Simulation summary

cubic cadmium telluride in F4̄3m, no. 216, pure-edge Lomer dislocation with b = a/2⟨110⟩, b = 1/2⟨110⟩, ξ ∥ ⟨110⟩, (001) glide plane, most favourable core geometry identified, periodic array of dipoles with cores spaced 23 Å by r2SCAN (remark: not checked against measurements; the cell has little or no gap, so it may not be converged; microscopy shows another core structure; the crystal between the cell's cores is strongly sheared) -> shortest Cd-Te bond length at the Te core 2.72 Å, maximum Cd–Te bond length at the Te core 3.03 Å, Te–Te bond distance in the Te core 2.84 Å